DFT results

According to DFT (r2SCAN), OSeZn₂(102) surface [I4̄2d] (Zn termination above Zn₂O₂Se₂, from the bulk band edges) has a VBM depth below vacuum of 5.92 eV. According to r²SCAN+U, Cr₃NaO₈(101̄) surface [C2/m] (2 O termination above 2 O and Cr, from the bulk band edges) has a VBM depth below vacuum of 7.52 eV. At the hybrid DFT (HSE06) level, S₅SnSr₂(100) surface [P2₁2₁2] (half a plane of Sr₂S₂ termination above S, from the bulk band edges) shows a VBM depth below vacuum of 5.05 eV. At the hybrid DFT (HSE06) level, Fe₃O₃Se₂Sr₂(110) surface [Pbam] (half a plane of Fe termination above Se, from the bulk band edges) shows a VBM depth below vacuum of 5.28 eV. At the hybrid DFT (HSE06) level, the (01-12) surface of dolomite CaMg(CO3)2 [R-3] (ending in C over O, from the bulk band edges) shows a VBM depth below vacuum of 8.82 eV. At the DFT (r2SCAN) level, the (111) surface of ScRhTe [F-43m] (ending in half a plane of Te over Sc, from the bulk band edges) shows a VBM depth below vacuum of 4.49 eV. According to DFT (r2SCAN), the (041) surface of TlFe2S2 [Cmcm] (ending in half a plane of Tl over S, from the bulk band edges) has a VBM depth below vacuum of 3.87 eV. At the DFT (r2SCAN) level, orthorhombic Ca₂Si(100) surface (Ca termination above Ca and 2 Si, from the bulk band edges) shows a VBM depth below vacuum of 2.37 eV. According to r²SCAN+U+rVV10, MoO₅P(001) surface [P4/n] (O termination above Mo and 4 O, from the bulk band edges) has a VBM depth below vacuum of 7.31 eV. According to r²SCAN+rVV10, the (100) surface of Cd2Sn2SbP3 [C2] (ending in half a plane of SbP over Sn, from the bulk band edges) has a VBM depth below vacuum of 5.10 eV. According to hybrid DFT (HSE06), B₃LaNiO₇(001) surface [Cmme] (half a plane of B termination above 2 B and 5 O, from the bulk band edges) has a VBM depth below vacuum of 7.98 eV. At the hybrid DFT (HSE06) level, the (112) surface of AgCu2PS4 [I-42m] (ending in 2 S over S, from the bulk band edges) shows a VBM depth below vacuum of 6.27 eV. According to r²SCAN+rVV10, F₅Mn(110) surface [Pnma] (2 F termination above 3 F, from the bulk band edges) (remark: The electron affinity lies outside the usual range, so it may be wrong) has a VBM depth below vacuum of 9.74 eV. At the hybrid DFT (HSE06) level, AgBiCu₂F₈(112) surface [I422] (F termination above F, F, F and AgBiCu₂, from the bulk band edges) shows a VBM depth below vacuum of 7.87 eV. At the hybrid DFT (HSE06) level, stannite-type Cu₂S₄SnZn(110) surface (ZnSnS₂ termination above Cu₂S₂, from the bulk band edges) shows a VBM depth below vacuum of 5.68 eV. When Cu2S4SnZn (I-4) is measured, the ionisation energy is 5.28 eV (single crystal, XPS). According to r²SCAN+U, the (010) surface of CrTi2O5 [P-1] (ending in O over O and 2 Ti, from the bulk band edges) has a VBM depth below vacuum of 4.74 eV.